{"formula": "tetragonal Sr2Cu4InSn3", "sg": "P-4m2", "xc": "r²SCAN", "mean Bader charge (Sr) [e]": 1.39, "mean Bader charge (Cu) [e]": -0.43, "mean Bader charge (In) [e]": -0.01, "mean Bader charge (Sn) [e]": -0.34}